{"compound": "orthorhombic Ni11NbO8(BO3)4", "space_group": "Pmc2_1, no. 26", "method": "r²SCAN+U", "calculated E_gap [eV]": 0.6}
{"compound": "tetragonal PrAg2Sn2", "space_group": "I4/mmm, no. 139", "method": "r²SCAN+rVV10", "G [GPa]": 29, "modulus of elasticity [GPa]": 78}